DFT results

crystal, space group, functional, result
C6H8O6, P21, r2SCAN+rVV10, conduction-band effective mass 4.90 mₑ
AgAsO4, C2/c, r2SCAN meta-GGA, electron occupation of the 4d subshell per silver atom 9.0; mean energy of the filled silver 4d states measured from the valence band edge -3.53 eV; electron occupation of the 4s subshell per arsenic atom 0.5; mean energy of the filled arsenic 4s states measured from the valence band edge -8.48 eV; electron occupation of the 4p subshell per arsenic atom 1.2; mean energy of the filled arsenic 4p states measured from the valence band edge -4.52 eV
CuSnAsSe3, P21/m, r2SCAN meta-GGA, average volume per atom 23.9 Å3/atom
Y3Mg7, C2/m, r2SCAN meta-GGA, single-crystal elastic constant C44 19.7 GPa; single-crystal elastic constant C55 32.3 GPa; single-crystal elastic constant C66 38.2 GPa; single-crystal elastic constant C15 19.0 GPa; single-crystal elastic constant C25 -8.1 GPa; single-crystal elastic constant C35 -10.8 GPa